{"formula": "K2AcIrO6", "sg": "C2/m", "xc": "r2SCAN", "total magnetic moment per atom [μ_B/atom]": 0.00}
{"formula": "CrBe2", "sg": "P63/mmc", "xc": "r2SCAN", "total magnetic moment per atom [μ_B/atom]": 0.00}
{"formula": "CrB6H16", "sg": "P-1", "xc": "r2SCAN+rVV10", "total magnetic moment per atom [μ_B/atom]": 0.17}
{"formula": "Mn4Ni15Pd", "sg": "P4/mmm", "xc": "r2SCAN", "total magnetic moment per atom [μ_B/atom]": 1.26}
{"formula": "BaSrMnWO6", "sg": "F-43m", "xc": "r2SCAN+U", "total magnetic moment per atom [μ_B/atom]": 0.00}
{"formula": "TiMnIrGa", "sg": "I-4m2", "xc": "r2SCAN", "total magnetic moment per atom [μ_B/atom]": 0.00}
{"formula": "WICl3", "sg": "C2/m", "xc": "r2SCAN+U+rVV10", "total magnetic moment per atom [μ_B/atom]": 0.00}
{"formula": "Mn2TaAl", "sg": "Fm-3m", "xc": "r2SCAN", "total magnetic moment per atom [μ_B/atom]": 1.15}
{"formula": "CuNiS2", "sg": "I-42d", "xc": "r2SCAN", "total magnetic moment per atom [μ_B/atom]": 0.00}
{"formula": "Rb3SrNi2F9", "sg": "P-3m1", "xc": "r2SCAN+U", "total magnetic moment per atom [μ_B/atom]": 0.00}
{"formula": "PbNi2F6", "sg": "P-31m", "xc": "r2SCAN+U", "total magnetic moment per atom [μ_B/atom]": 0.00}
{"formula": "L12-ordered NiPt3", "xc": "r2SCAN", "total magnetic moment per atom [μ_B/atom]": 0.00}
{"formula": "Cu5O4(PO4)2", "sg": "P-1", "xc": "r2SCAN", "total magnetic moment per atom [μ_B/atom]": 0.00}
{"formula": "MgPdF4", "sg": "Cmmm", "xc": "r2SCAN", "total magnetic moment per atom [μ_B/atom]": 0.00}
{"formula": "BaYb2NiO5", "sg": "Immm", "xc": "r2SCAN+U", "total magnetic moment per atom [μ_B/atom]": 0.00}
{"formula": "Ti2FeCo3", "sg": "P-3m1", "xc": "r2SCAN", "total magnetic moment per atom [μ_B/atom]": 1.10}
{"formula": "Sc4Fe3In16", "sg": "P4/mmm", "xc": "r2SCAN", "total magnetic moment per atom [μ_B/atom]": 0.00}
{"formula": "Y8Sn5Bi", "sg": "I-4", "xc": "r2SCAN", "total magnetic moment per atom [μ_B/atom]": 0.06}
{"formula": "Y5Sb3S", "sg": "P6_3/mcm", "xc": "r2SCAN+rVV10", "total magnetic moment per atom [μ_B/atom]": 0.00}
{"formula": "SrPd4F12", "sg": "Im-3", "xc": "r2SCAN", "total magnetic moment per atom [μ_B/atom]": 0.00}
{"formula": "NiCrV4O12", "sg": "P1", "xc": "r2SCAN+U", "total magnetic moment per atom [μ_B/atom]": 0.11}
{"formula": "TlCuPaS3", "sg": "Cmcm", "xc": "r2SCAN", "total magnetic moment per atom [μ_B/atom]": 0.00}
{"formula": "CeCoC2", "sg": "Cc", "xc": "r2SCAN", "total magnetic moment per atom [μ_B/atom]": 0.00}
{"formula": "Ag2PbRhF8", "sg": "P2/m", "xc": "r2SCAN", "total magnetic moment per atom [μ_B/atom]": 0.08}
{"formula": "KZnFeF6", "sg": "Imma", "xc": "r2SCAN+U", "total magnetic moment per atom [μ_B/atom]": 0.00}
{"formula": "TiW2Cr", "sg": "F-43m", "xc": "r2SCAN", "total magnetic moment per atom [μ_B/atom]": 0.00}
{"formula": "Ca3Y2Sb3O14", "sg": "C2/m", "xc": "r2SCAN", "total magnetic moment per atom [μ_B/atom]": 0.05}
{"formula": "CoRhSe4", "sg": "P21/c", "xc": "r2SCAN", "total magnetic moment per atom [μ_B/atom]": 0.32}
{"formula": "NbV2Ir3", "sg": "P4/mmm", "xc": "r2SCAN", "total magnetic moment per atom [μ_B/atom]": 0.28}
{"formula": "TlPu2O6", "sg": "P312", "xc": "r2SCAN+U", "total magnetic moment per atom [μ_B/atom]": 0.00}
{"formula": "MnPd6Pt5", "sg": "Cmmm", "xc": "r2SCAN", "total magnetic moment per atom [μ_B/atom]": 0.00}
{"formula": "CrZn4", "sg": "I4/m", "xc": "r2SCAN", "total magnetic moment per atom [μ_B/atom]": 0.76}